Simulation summary

silver aluminium diselenide (P-4m2), +2.4% biaxial strain parallel to (001), zero out-of-plane strain; HSE06; calculated band gap: 1.7 eV [experiment: unstrained AgAlSe2 (chalcopyrite, I-42d): band gap = 2.55 eV]
kesterite copper zinc tin sulphide, under biaxial strain of +1.2% in the (001) plane; r²SCAN+SOC; calculated band gap: 0.4 eV
Cd₂ZnSTe₂ (Imm2); HISS; calculated band gap: 1.8 eV
CaVNiAs₂ (I-4m2); r2SCAN; calculated band gap: 0.0 eV